First-principles data

Formula  Symmetry  measured  Theory  Magnetic moment [μB/atom]
Ba5Po3F4  #123  -  r²SCAN+rVV10  0.00
CoVSb  #216  saturation moment per atom = 0.06 μB (C1_b half-Heusler)  DFT-r2SCAN  0.33